r2SCAN+rVV10 predicts that rhombohedral HfSe3Ti in R-3, no. 148 has a largest atomic moment of 0.96 μB, a magnetisation of 0.00 T, a size of the spin polarisation at Fermi level of 0.00 % and a lead of parallel spins over the best other order of -18 meV per magnetic atom.
r2SCAN+U gives AgCo2O4 in P2/m (remark: the magnetic order is undecided) a largest atomic moment of 1.07 μB, a magnetisation of 0.00 T and a lead of parallel spins over the best other order of -1 meV per magnetic atom.
DFT-r2SCAN gives monoclinic CuF7SrZn in P21, no. 4 a largest atomic moment of 1.19 μB, a magnetisation of 0.00 T and a lead of parallel spins over the best other order of -21 meV per magnetic atom.
r2SCAN+U+rVV10 gives triclinic NiO5Sb2Zn in P1, no. 1 a largest atomic moment of 1.67 μB, a magnetisation of 0.00 T and a lead of parallel spins over the best other order of -56 meV per magnetic atom.
DFT-r2SCAN gives tetragonal IrO5Y2 in P-4m2, no. 115 (remark: the magnetic order is undecided) a largest atomic moment of 0.50 μB, a magnetisation of 0.11 T, a size of the spin polarisation at Fermi level of 99 % and a lead of parallel spins over the best other order of 0.0 meV per magnetic atom.
DFT-r2SCAN predicts that Heusler Fe2SnTi in Fm-3m, no. 225 has a largest atomic moment of 2.19 μB, a magnetisation of 0.00 T and a size of the spin polarisation at Fermi level of 0.00 %.
r2SCAN+U predicts that monoclinic CoF6Zn2 in C2, no. 5 has a largest atomic moment of 2.63 μB, a magnetisation of 0.00 T and a lead of parallel spins over the best other order of -17 meV per magnetic atom.
rev-vdW-DF2 gives tetragonal GaNiSe2 in I-42d, no. 122 (remark: the magnetic order is undecided) a largest atomic moment of 0.37 μB, a magnetisation of 0.07 T, a size of the spin polarisation at Fermi level of 14 % and a lead of parallel spins over the best other order of 5 meV per magnetic atom.
r2SCAN+rVV10 gives Ir2VO7 in Immm (remark: the magnetic order is undecided) a largest atomic moment of 0.17 μB, a magnetisation of 0.04 T, a size of the spin polarisation at Fermi level of 36 % and a lead of parallel spins over the best other order of 4 meV per magnetic atom.
r2SCAN+rVV10 predicts that monoclinic MoO6Si2 in C2/m, no. 12 has a largest atomic moment of 0.45 μB, a magnetisation of 0.00 T and a lead of parallel spins over the best other order of -3 meV per magnetic atom.
DFT-r2SCAN predicts that orthorhombic Gd2O5Ti (remark: the magnetic order is undecided) has a largest atomic moment of 6.87 μB, a magnetisation of 0.00 T and a lead of parallel spins over the best other order of -2.5 meV per magnetic atom.
In the lab, BiMnO3 (C2/c) shows a saturation moment per atom of 0.72 μB (monoclinic perovskite). In the lab, BiMnO3 (monoclinic perovskite, C2) shows an ordered moment of 3.2 μB (for Mn, 20 K, neutron powder diffraction). r2SCAN+U predicts that BiMnO3 in C2/c has a largest atomic moment of 3.42 μB, a magnetisation of 0.75 T and a lead of parallel spins over the best other order of 29 meV per magnetic atom.